Within r²SCAN, a (21-1) slab of YZrO3 (yttrium zirconium oxide) [C2, no. 5] is found to have a surface formation energy of 1.0 J m⁻².

Within r²SCAN, intermetallic Cs3Ag [P-6m2, no. 187] (treated as non-magnetic) is found to have a formation enthalpy of 0.0 eV/atom.

Within r²SCAN, Mn2FeC (manganese iron carbide) [P21/c, no. 14] is found to have a bulk elastic modulus of 115 GPa.

A (10-1) slab of Y6N5 (yttrium nitride) [C2/m, no. 12] was studied in r²SCAN, where its surface formation energy equals 1.1 J m⁻².

Within r2SCAN, harmonic, intermetallic ScZrPd6 [Fm-3m, no. 225] is found to have a r2SCAN-calculated lowest optical vibrational frequency at Γ (minus sign for imaginary modes) of 86 cm^-1, a highest Γ-point phonon frequency without LO-TO splitting (r2SCAN) of 215 cm^-1, a lowest cell-doubling phonon frequency (r2SCAN, negative if imaginary) of 78 cm^-1, a phonon ω_min (r2SCAN, negative if imaginary, else 0) of 0 cm^-1, a maximum phonon energy ħω_max (r²SCAN) of 226 cm^-1 and a r2SCAN phonon frequency averaged over all modes of 147 cm^-1.

Within r²SCAN, CaNd3Sc4Te8 [P63mc] (remark: 4f moments left out) is found to have a net magnetic moment μ of 0.0 Bohr magnetons per atom.

Within HSE, FeRuP8 [P-1] is found to have a theoretical direct band gap of 1.57 eV.

intermetallic Fe4CoNi5 [P4/m, no. 83] was studied in r²SCAN, where its average volume per atom equals 11 Å3/atom.

Within optB86b-vdW, HfW2O8 (hafnium tungsten oxide) [P-3m1, no. 164] is found to have an average volume per atom of 16 Å3/atom.

Zr3Al3C5 (zirconium aluminum carbide) [P63/mmc, no. 194] was studied in r²SCAN, where its average volume per atom equals 12 Å3/atom.

Within r²SCAN, intermetallic WAl [P4/nmm, no. 129] is found to have a bulk elastic modulus of 200 GPa.

Ge5AsTe4 [I4/mmm, no. 139] was studied in G₀W₀@r2SCAN, where its G0W0/r2SCAN relative band narrowing at E_F equals -3 %, its occupied quasiparticle bandwidth from one-shot GW on r2SCAN equals 9.42 eV and its G0W0 quasiparticle weight at the Fermi level (r2SCAN starting point) equals 0.75.